Ag2MgMnO4 (P2/m, #10), (001) plane strained biaxially by -2.25%
functional: r2SCAN
magnetization M: 0.38 μB per atom

C3Ta2TiV (Cm, #8)
functional: LAK
near-Fermi-level density of states (DOS, window half-width ≈ 0.2 eV): 0.418 states/eV per atom

La4PS2Ti (P2/m, #10)
functional: r²SCAN+D3(BJ)
magnetization M: 0.44 μB per atom

O2Pu2Te (P-3m1, #164)
functional: r2SCAN
volume: 20.5 Å^3/atom